AlCdInO₄ (R3m), (11-20)-oriented surface, d_slab = 8.4 Å by WC (remark: doubtful: it includes the strain energy of another functional's geometry) => surface energy per unit area 1.06 J m-2
InN₅Sc₃Y (Imm2), (010)-oriented surface, d_slab = 4.6 Å by r2SCAN meta-GGA (remark: doubtful: it includes the strain energy of another functional's geometry) => surface energy per unit area 1.09 J m-2
CoFe₂ (Fmmm), (010)-oriented surface, d_slab = 10.1 Å by PW91 (remark: doubtful: it includes the strain energy of another functional's geometry) => surface energy per unit area 2.31 J m-2
SnSiO4 (P-421m), (100) surface, 4.5 Å film by GGA-PBE => surface energy per unit area 0.25 J m-2